Computed values

compound & space group & system & theory & remark & result \\
\hline
tetragonal GaRuMn$_{2}$ & P4/mmm, No. 123 & at 2 GPa & MACE-MPA-0 (machine-learned potential) & doubtful: it relaxed to a cell whose proportions differ from the given one's by over 8% & V/N 13.5 Å³/atom \\
hexagonal AgCaAs & P-6m2, No. 187 & - & GAM & - & electronic density of states near the Fermi level (within about 0.2 eV) 0.094 states/eV per atom \\
cubic potassium tantalum oxide & - & +1% biaxial strain in the (110) plane, other dimensions held & r²SCAN-L & - & reciprocal of the direction-averaged inverse hole effective mass 1.584 m_0; E(ε) − E(0) 3.248 meV atom⁻¹; half-trace of the in-plane stress tensor (compression negative) 4.634 GPa \\
monoclinic Pd$_{2}$HfSe$_{6}$ & C2/m, No. 12 & +1% biaxial strain in the (010) plane & HISS & - & theoretical bandgap 0.56 eV \\